Simulation summary

compound; symmetry; system; method; remark; (-/2-) thermodynamic transition level above the valence band edge [eV]; (-/2-) thermodynamic transition level below the conduction band edge [eV]
monoclinic HfO2; P21/c; Nb on Hf's site next to Si on Hf's site, net spin 2 μB at charge -1 and 1 μB at charge -2, in a metastable form at charge -1; DD-r2SCAN; may be a broken-symmetry spin state; 4.80; 1.78